| compound | system | theory | remark | trap level E_t(+2/+1) measured from E_V of the WS2 monolayer [eV] | trap level E_t(+1/-1) measured from E_V of the WS2 monolayer [eV] |
|---|---|---|---|---|---|
| a W vacancy near the interface of amorphous HfO2 on monolayer WS2 | 3.1 Å into the monolayer WS2 from interface 2, at a site bonded to 6 S | HISS | one site in one model; the carrier is trapped on other atoms nearby; not converged with the cell's size; the same calculation in HSE06 missed its lab check | 0.58 | 0.75 |